Compound  Symmetry  Theory  Remark  net magnetization [μB per atom]
monoclinic CdCuGaS3  Cm  HSE06+D3  -  0.00
cubic CuMg3O4  Pm-3m  r²SCAN  the magnetic order is undecided  0.00
orthorhombic CrFO  Pmn2_1  HSE06+D3  -  0.00
Sr2Rh5B4  Fmmm  r²SCAN  -  0.00
triclinic H4Na2O7Te2  P-1  r²SCAN  -  0.00
colquiriite-type CaF6FeLi  -  r²SCANh  the magnetic order is undecided  0.00
monoclinic As3Cd2PSn2  C2  r²SCAN+rVV10  -  0.00
orthorhombic Cu9Ni2Y3  Immm  r²SCAN  -  0.00